- BiMn [No. 123]: DFT (r2SCAN) magnetic moment 0.00 Bohr magnetons per atom; vs experiment: BiMn (NiAs type, low-temperature phase, P63/mmc): saturation moment per atom 1.92 μB
- Bi$_{4}$Ni$_{3}$Th$_{3}$ [No. 220]: HSEsol magnetic moment 0.00 Bohr magnetons per atom
- AlAu$_{3}$O$_{4}$ [No. 65]: DFT (r2SCAN) average volume per atom 12.8 A^3/atom
- Mg2Al2O5 [Amm2]: DFT (r2SCAN) heat of formation -3.16 eV per atom
- Fe$_{2}$AgOF$_{5}$ [No. 51]: r2SCAN+U maximum local moment m$_{max}$ 3.94 Bohr magnetons, saturation magnetic polarisation J$_{s}$ 0.00 T, energy of the lowest non-ferromagnetic order relative to the ferromagnetic state -183 meV per magnetic atom
- CrB-type VB [Cmcm]: DFT (r2SCAN) bulk modulus 288 GPa
- MnZn$_{3}$PrN$_{4}$ [No. 12]: DFT (r2SCAN) (remark: 4f moments left out) magnetic moment 0.00 Bohr magnetons per atom
- Sn$_{4}$Pd$_{4}$Co$_{3}$ZrSc$_{3}$ [No. 160]: DFT (r2SCAN) (remark: the magnetic order is undecided) maximum local moment m$_{max}$ 1.57 Bohr magnetons, saturation magnetic polarisation J$_{s}$ 0.06 T, Fermi-level spin polarization magnitude 13 %, energy of the lowest non-ferromagnetic order relative to the ferromagnetic state -10.2 meV per magnetic atom
- PdRu2O4 [P21/c]: DFT (r2SCAN) density 7.85 g/cc, E$_{compound}$ − E$_{competing}$ phases 83 meV atom⁻¹, cohesion energy 4.95 eV per atom, electronic density of states at the Fermi level N(E$_{F}$) 0.50 per eV per atom
- Mn2BO4 [Pnma]: r2SCANh heat of formation -2.30 eV per atom
- RhYB$_{2}$O$_{6}$ [No. 15]: DFT (r2SCAN) magnetic moment 0.00 Bohr magnetons per atom
- Y$_{2}$Sr$_{2}$CP$_{2}$ [No. 64]: DFT (r2SCAN) heat of formation -1.08 eV per atom
- LaTaTcO6 [C2/m]: hybrid DFT (HSE06) computed band gap E$_{g}$ 2.88 eV
- Ta3CoB4 [Amm2]: DFT (r2SCAN) density 13.00 g/cc, E$_{compound}$ − E$_{competing}$ phases 43 meV atom⁻¹, cohesion energy 7.38 eV per atom, electronic density of states at the Fermi level N(E$_{F}$) 0.31 per eV per atom
- BAsO$_{3}$Se [No. 1]: r2SCAN+rVV10 magnetic moment 0.00 Bohr magnetons per atom
- BaGe$_{2}$NbN$_{5}$ [No. 33]: DFT (r2SCAN) computed band gap E$_{g}$ 2.75 eV
- Hg3As4O12Cl2 [R-3]: r2SCAN+rVV10 magnetic moment 0.00 Bohr magnetons per atom
- Os$_{6}$ReMo [No. 187]: the RPA on the bulk modulus (on r2SCAN's orbitals) RPA bulk modulus 398 GPa
- V$_{3}$TaMn$_{2}$Sb$_{2}$Te$_{4}$ [No. 164]: DFT (r2SCAN) self-consistent anisotropy field B$_{a}$ at the r2SCAN level -19.3 T, hardness parameter κ from self-consistent r2SCAN calculations 0.00, upper bound on the magnetic energy product calculated self-consistently with r²SCAN 0 kJ/m³, magnetisation μ_0M computed with the r²SCAN functional 0.25 T
- Ni$_{2}$CoMnGe$_{2}$ [No. 156]: DFT (r2SCAN) heat of formation -0.22 eV per atom
- TiMgLuH$_{7}$ [No. 6]: r2SCAN+rVV10 average volume per atom 8.5 A^3/atom
- CaMg4Te5 [C2/m]: r2SCAN+rVV10 magnetic moment 0.00 Bohr magnetons per atom
- C49 HfSi2 [Cmcm]: DFT (r2SCAN) heat of formation -0.56 eV per atom
- AlCd$_{4}$PTe$_{4}$ [No. 8]: r2SCAN+rVV10 average volume per atom 31.0 A^3/atom
- PdCu$_{3}$SbSe$_{5}$ [No. 4]: r2SCAN+rVV10 density 6.33 g/cc, E$_{compound}$ − E$_{competing}$ phases 11 meV atom⁻¹, cohesion energy 3.57 eV per atom, electronic density of states at the Fermi level N(E$_{F}$) 0.49 per eV per atom
- α-Ca$_{2}$SiO$_{4}$ [No. 164]: a fit to the RPA's screening (on r2SCAN's bands) screening wavenumber 1.41 Å⁻¹
- Li2FeF4 [Fdd2]: r2SCAN+U maximum local moment m$_{max}$ 3.44 Bohr magnetons, saturation magnetic polarisation J$_{s}$ 0.00 T, energy of the lowest non-ferromagnetic order relative to the ferromagnetic state -99 meV per magnetic atom
- (210)-oriented RhVGe surface [No. 62]: DFT (r2SCAN) surface formation energy 1.85 J m-2
- CrAuCuO$_{5}$ [No. 33]: r2SCAN+U (remark: the magnetic order is undecided) maximum local moment m$_{max}$ 0.86 Bohr magnetons, saturation magnetic polarisation J$_{s}$ 0.05 T, energy of the lowest non-ferromagnetic order relative to the ferromagnetic state -6 meV per magnetic atom
- CrNbO5 [P21/c]: r2SCAN+U+rVV10 density 4.17 g/cc, E$_{compound}$ − E$_{competing}$ phases 78 meV atom⁻¹
- BaNi2Cu2Au2ZnSn2 [Immm]: DFT (r2SCAN) average volume per atom 19.0 A^3/atom
- Pd$_{7}$CoSi$_{4}$ [No. 189]: DFT (r2SCAN) density 9.11 g/cc, E$_{compound}$ − E$_{competing}$ phases 60 meV atom⁻¹, cohesion energy 4.92 eV per atom, electronic density of states at the Fermi level N(E$_{F}$) 0.17 per eV per atom